According to r2SCAN+rVV10, La2ZnP (Cmcm) has a La 5d electron count per atom (filled states) of 2.2, an occupied La 5d band center relative to the Fermi level of -1.85 eV, a La 4f electron count per atom (filled states) of 0.1, an occupied La 4f band center relative to the Fermi level of -1.60 eV, a Zn 3d electron count per atom (filled states) of 9.9 and an occupied Zn 3d band center relative to the Fermi level of -7.12 eV.
At the r2SCAN level, Cs$_{4}$Rb$_{2}$AuO (Cm) shows an O 2p electron count per atom (filled states) of 5.4 and an occupied O 2p band center relative to the Fermi level of -1.71 eV.
At the r2SCAN level, Fe$_{2}$GaSi (P4/mmm) shows a Fe 3d electron count per atom (filled states) of 7.2, an occupied Fe 3d band center relative to the Fermi level of -1.54 eV, a Ga 4s electron count per atom (filled states) of 1.0, an occupied Ga 4s band center relative to the Fermi level of -7.91 eV, a Ga 4p electron count per atom (filled states) of 2.3 and an occupied Ga 4p band center relative to the Fermi level of -4.64 eV.
According to r2SCAN+U, Ba2FeAs2O6 (C2/m) has a Ba 5p electron count per atom (filled states) of 5.9, a normalized first moment of the occupied Ba 5p projected density of states about the VBM of -12.21 eV, a Fe 3d electron count per atom (filled states) of 6.2, a normalized first moment of the occupied Fe 3d projected density of states about the VBM of -3.42 eV, an As 4s electron count per atom (filled states) of 1.2 and a normalized first moment of the occupied As 4s projected density of states about the VBM of -8.13 eV.
At the r2SCAN level, SrLa$_{2}$ZrO$_{6}$ (R3) shows an O 2p electron count per atom (filled states) of 4.9 and a normalized first moment of the occupied O 2p projected density of states about the VBM of -1.37 eV.
According to r2SCAN+U, K$_{2}$MoO$_{2}$(PO$_{4}$) (Fmm2) has a K 3p electron count per atom (filled states) of 6.0, a normalized first moment of the occupied K 3p projected density of states about the VBM of -12.66 eV, a Mo 4d electron count per atom (filled states) of 3.6, a normalized first moment of the occupied Mo 4d projected density of states about the VBM of -4.12 eV, a P 3p electron count per atom (filled states) of 1.0 and a normalized first moment of the occupied P 3p projected density of states about the VBM of -6.28 eV.
According to r2SCAN, Ca$_{2}$Ni$_{4}$PdAs$_{3}$ (P$\bar{4}$m2) has a Ni 3d electron count per atom (filled states) of 8.9, an occupied Ni 3d band center relative to the Fermi level of -1.89 eV, a Pd 4d electron count per atom (filled states) of 9.4, an occupied Pd 4d band center relative to the Fermi level of -3.14 eV, an As 4s electron count per atom (filled states) of 1.7 and an occupied As 4s band center relative to the Fermi level of -11.91 eV.
At the r2SCAN level, La$_{2}$Rh$_{2}$Ag (P4/mbm) shows an Ag 4d electron count per atom (filled states) of 9.8 and an occupied Ag 4d band center relative to the Fermi level of -4.91 eV.